According to optB88-vdW//rev-vdW-DF2, H₂* → 2 H* on N/Ti-terminated TiN(100) (remark: the same calculation in rev-vdW-DF2 missed its lab check) has a forward activation barrier from the adsorbed reactant of 0.94 eV and a transition-state energy relative to the gas-phase reactant of 0.81 eV.

According to optB88-vdW//rev-vdW-DF2, the reaction Ru(C2H5)Cp(CO)2* → Ru(cyclo[CCHCHCHCH])(C2H5)(CO)2* + H* on Ru(10-11) (remark: the same calculation in rev-vdW-DF2 missed its lab check) has a forward activation barrier from the adsorbed reactant of 0.38 eV and a transition-state energy relative to the gas-phase reactant of -2.79 eV.

According to RPBE//rev-vdW-DF2, the elementary step AlH(N(CH₃)₂)* → Al(N(CH₃)₂)* + H* over W(110) has a forward activation barrier from the adsorbed reactant of 0.06 eV.

At the optB88-vdW//rev-vdW-DF2 level, AlClI₂* → AlI₂* + Cl* on the Al-terminated Al₃Ti(110) surface (remark: the same calculation in rev-vdW-DF2 missed its lab check) shows a forward activation barrier from the adsorbed reactant of 0.17 eV and a transition-state energy relative to the gas-phase reactant of -2.11 eV.

At the optB88-vdW//rev-vdW-DF2 level, the elementary step PH₂* → PH* + H* at the Al/Rh-terminated (110) surface of RhAl (remark: the same calculation in rev-vdW-DF2 missed its lab check) shows a forward activation barrier from the adsorbed reactant of 0.44 eV.

At the r2SCAN+rVV10//rev-vdW-DF2 level, Rh(211): cyclo[CCH₂CH₂CHCHCHCH₂CH]* → cyclo[CCCH₂CH₂CHCHCHCH₂]* + H* (remark: the same calculation in rev-vdW-DF2 missed its lab check; the slab's lower magnetic state isn't used) shows a forward activation barrier from the adsorbed reactant of 0.28 eV.

According to RPBE//rev-vdW-DF2, MoO₂Br₂(ads) → MoO₂Br(ads) + Br(ads) on Mo(110) at a C₂H₅ precoverage of 3.6 nm⁻² (supercell area of 1.12 nm²) (remark: the layer rearranges into a higher form than its reference, and a lower one may exist; the barrier may be too high, as the path starts above the reactants' lowest state; the saddle has no imaginary mode on a rigid slab) has a forward activation barrier from the adsorbed reactant of 0.83 eV.

At the rev-vdW-DF2 level, SiI₂* → SiI* + I* on the Si-terminated CoSi₂(111) surface (remark: this method missed its lab check) shows a forward activation barrier from the adsorbed reactant of 0.16 eV and a transition-state energy relative to the gas-phase reactant of -2.30 eV.

At the r2SCAN+rVV10//rev-vdW-DF2 level, the reaction Ni(iPr-dad)2* → Ni(CH3CH(CH3)NCHCNCH(CH3)CH3)(iPr-dad)* + H* on Si-terminated NiSi2(111) (iPr-dad: 1,4-diisopropyl-1,4-diazabutadiene) (remark: the same calculation in rev-vdW-DF2 missed its lab check) shows a forward activation barrier from the adsorbed reactant of 1.27 eV and a transition-state energy relative to the gas-phase reactant of -0.12 eV.

At the rev-vdW-DF2 level, the reaction Mo(Cp)* → Mo* + (Cp)* on Si-terminated hexagonal MoSi2(10-11) (remark: this method missed its lab check; only an estimate, as no saddle converged) shows a forward activation barrier from the adsorbed reactant of 2.53 eV.

According to RPBE//rev-vdW-DF2, the decomposition of CHNH₂* into CHNH* and H* over Si/Ti-terminated TiSi₂(131) in the C54 phase (lattice constants ordered a < b < c) has a forward activation barrier from the adsorbed reactant of 1.08 eV.

According to RPBE//rev-vdW-DF2, the reaction SiN(CH3)2* → N(CH3)2* + Si* on Si-terminated MnP-type RhSi(011) (axes b < a < c) (remark: the top lies below the separated reactants or products) has a forward activation barrier from the adsorbed reactant of -0.02 eV.

At the rev-vdW-DF2 level, scission of SiClCH₂CHCH₂* into SiCH₂CHCH₂* and Cl* on the (011) face of PtSi terminated by Si (axes b < a < c) (remark: this method missed its lab check; the barrier may be far too high, as the path may not begin at the reactant's lowest pose) shows a forward activation barrier from the adsorbed reactant of 0.60 eV.

According to rev-vdW-DF2, the reaction Ta(N(CH3)2)2(NH2)* → Ta(N(CH3)2)(NH2)* + N(CH3)2* on N-terminated ε-TaN(10-11) (remark: this method missed its lab check) has a forward activation barrier from the adsorbed reactant of 0.65 eV.

According to r2SCAN+rVV10//rev-vdW-DF2, the reaction CHCHCHC* → CHCHCC* + H* on Al/Ir-terminated IrAl(110) (remark: the same calculation in rev-vdW-DF2 missed its lab check) has a forward activation barrier from the adsorbed reactant of 1.26 eV.

According to optB88-vdW//rev-vdW-DF2, SiBrCH₃* → CH₃* + SiBr* on Si-terminated NbSi₂(10-12) (remark: the same calculation in rev-vdW-DF2 missed its lab check) has a forward activation barrier from the adsorbed reactant of 1.21 eV.

According to rev-vdW-DF2, the elementary step C₂H₅* → CH₃CH* + H* at the Al/Co-terminated (110) surface of CoAl (remark: this method missed its lab check) has a forward activation barrier from the adsorbed reactant of 0.26 eV.

According to RPBE//rev-vdW-DF2, the reaction Cu(hfac)(vtms)* → Cu(hfac)* + vtms* on Al-terminated θ-CuAl2(001) precovered with 15.9 Al per nm² (1.83 nm² cell, hfac: hexafluoroacetylacetonate, vtms: vinyltrimethylsilane, SiC5H12) (remark: the surface itself rearranges; a bond is so stretched that an adsorbate may be little more than its pieces; an adsorbed state may be short-lived; it may split as it lands; only an estimate, as no saddle converged; further bonds break past the saddle) has a forward activation barrier from the adsorbed reactant of 0.16 eV.

At the rev-vdW-DF2 level, cleavage of chlorine from surface-bound SiCl₃N(CH₃)₂, with SiCl₂N(CH₃)₂ and Cl both staying adsorbed, on tetragonal WSi₂(112) terminated by silicon (remark: this method missed its lab check) shows a forward activation barrier from the adsorbed reactant of 0.65 eV and a transition-state energy relative to the gas-phase reactant of -0.33 eV.

At the RPBE//rev-vdW-DF2 level, CH₃O* → HCHO* + H* on the Si-terminated TaSi₂(10-12) surface shows a forward activation barrier from the adsorbed reactant of 1.63 eV.

According to rev-vdW-DF2, BF* + * → B* + F* on Ir(211), with * a surface site (remark: this method missed its lab check; the barrier may be too low, as DFT didn't follow the whole path) has a forward activation barrier from the adsorbed reactant of 1.66 eV.

According to r2SCAN+rVV10//rev-vdW-DF2, MoOBr₃* → MoBr₃* + O* on the Si-terminated Mo₃Si(110) surface (remark: the same calculation in rev-vdW-DF2 missed its lab check) has a forward activation barrier from the adsorbed reactant of 0.87 eV.

At the rev-vdW-DF2 level, the reaction HCOOH* → CHOH* + O* on Ni(111) (remark: this method missed its lab check) shows a forward activation barrier from the adsorbed reactant of 1.05 eV and a transition-state energy relative to the gas-phase reactant of 0.39 eV.

According to r2SCAN+rVV10//rev-vdW-DF2, surface decomposition of Al(CH₃)* to Al* + CH₃* on the mixed Al/Sc termination of Al₃Sc(111) (remark: the same calculation in rev-vdW-DF2 missed its lab check; a stray imaginary mode, so a lower structure may lie near) has a forward activation barrier from the adsorbed reactant of 1.36 eV.

According to rev-vdW-DF2, the reaction AlH3F* → AlH2F* + H* on Al-terminated RuAl(100) (remark: this method missed its lab check) has a forward activation barrier from the adsorbed reactant of 0.99 eV.

According to rev-vdW-DF2, the reaction Ru(EtCp)* → Ru(cyclo[C(CHCH3)CHCHCHCH])* + H* on Ru/Si-terminated CsCl-type RuSi(110) (remark: this method missed its lab check) has a forward activation barrier from the adsorbed reactant of 1.09 eV.

According to RPBE//rev-vdW-DF2, CHOH* → COH* + H* on the Si-terminated Mo₅Si₃(110) surface has a forward activation barrier from the adsorbed reactant of 0.25 eV.